amorphous In-Zn oxide (In:Zn = 1:2), O atom (of a hydroxyl; neighbours Zn at 2.07 Å (which has 5 O), Zn at 2.13 Å (4 O), In at 2.36 Å (6 O); H at 0.968 Å; 0.97 Å from the defect) at interstitial H (charge +1; as a hydroxyl; nearest metals Zn at 2.5 Å, Zn at 2.5 Å, Zn at 2.7 Å, Zn at 2.7 Å and In at 2.8 Å), 1 eV broadening, energy scale calibrated to ZnO's measured peak / r2SCAN with a full core hole (remark: such values missed their lab check; a learned potential made the glass) / photon energy at which the O K-edge absorption cross section first reaches 0.25 Mb 533.03 eV / centre of gravity of the oxygen K-edge X-ray absorption spectrum over 528–548 eV 539.28 eV / O K-edge XAS peak position (1st of 4 peaks) 535.2 eV / O K-edge absorption peak energy (2nd of 4 peaks) 537.8 eV / oxygen K-edge NEXAFS peak position (3rd peak out of 4) 539.7 eV / position of the 4th of 4 absorption peaks at the O K edge 546.6 eV
Ga2O3 (amorphous), O atom (neighbours Ga at 1.81 Å (which has 4 O), Ga at 1.89 Å (5 O), Ga at 2.19 Å (5 O)), quenched sample no. 6, free of defects, convolved with a 1 eV broadening function, energies calibrated on the observed peak of ZnO / LAK with a full core hole on r2SCAN geometries (remark: such values missed their lab check; a learned potential made the glass) / photon energy at which the O K-edge absorption cross section first reaches 0.25 Mb 531.82 eV / centre of gravity of the oxygen K-edge X-ray absorption spectrum over 528–548 eV 538.90 eV / O K-edge XAS peak position (1st of 3 peaks) 533.9 eV / O K-edge absorption peak energy (2nd of 3 peaks) 538.9 eV / oxygen K-edge NEXAFS peak position (3rd peak out of 3) 541.3 eV
amorphous oxide with a metal composition of In:Ga:Zn = 2:3:1, random O atom, pristine / LAK with a full core hole on r2SCAN geometries (remark: such values missed their lab check; a learned potential made the glass) / O K-edge XAS onset energy averaged over 64 sites (at a cross section of 0.25 Mb, broadened by 1 eV, aligned to the experimental ZnO peak) 532.20 eV / minimum O K-edge absorption onset over 64 sites (cross-section threshold 0.25 Mb, 1 eV broadening, calibrated to the measured ZnO peak) 530.43 eV / photon energy at which the O K-edge absorption cross-section rises to 0.25 Mb (highest of 64 sites, 1 eV broadening, calibrated on the experimental ZnO peak) 533.35 eV / SD (1σ) of the O K-edge XANES onset energy over 64 sites 0.51 eV / average O K-edge XAS onset for the 7 atoms with 2 Ga and 1 Zn nearest neighbors (σ_abs = 0.25 Mb, 1 eV broadening, calibrated against the measured peak of ZnO) 532.42 eV / average O K-edge XAS onset for the 3 atoms with 2 Ga and 2 Zn nearest neighbors (σ_abs = 0.25 Mb, 1 eV broadening, calibrated against the measured peak of ZnO) 532.67 eV
amorphous oxide with a metal composition of In:Ga:Zn = 3:2:1, O atom (neighbours Ga at 1.85 Å (which has 5 O), In at 2.08 Å (6 O), In at 2.15 Å (6 O)), quenched sample no. 7, free of defects, convolved with a 1 eV broadening function, energies calibrated on the observed peak of ZnO / r2SCAN with a full core hole (remark: such values missed their lab check; a learned potential made the glass) / photon energy at which the O K-edge absorption cross section first reaches 0.25 Mb 531.29 eV / centre of gravity of the oxygen K-edge X-ray absorption spectrum over 528–548 eV 538.68 eV / O K-edge XAS peak position (1st of 3 peaks) 533.8 eV / O K-edge absorption peak energy (2nd of 3 peaks) 539.2 eV / oxygen K-edge NEXAFS peak position (3rd peak out of 3) 546.9 eV